| Compound | Symmetry | System | Method | Result |
|---|---|---|---|---|
| LaYCo | Immm | -0.8% uniaxial strain along [100] | DFT-r2SCAN | longest La–neighbour distance in the first coordination sphere 2.600 Å; ⟨ε_⊥⟩ 0.203 % |
| LaNiO4 | P-1 | - | DFT-PBEsol | longest La–neighbour distance in the first coordination sphere 2.557 Å |
| La2AuAg3 | Pmm2 | at 1 GPa | DFT-r2SCAN | longest La–neighbour distance in the first coordination sphere 3.666 Å; ΔV/V -1.665 % |
| LaThN2I | P21/m | at 1 GPa | DFT-HSE06 | longest La–neighbour distance in the first coordination sphere 2.493 Å; ΔV/V -2.153 % |
| La4O4TeS | Cmmm | - | DFT-r2SCAN | longest La–neighbour distance in the first coordination sphere 2.373 Å |
| MgLa2 | Cmcm | -1% biaxial strain in the (001) plane | DFT-r2SCAN | longest La–neighbour distance in the first coordination sphere 4.188 Å; lattice strain Δd/d_0 of the (001) planes 0.581 % |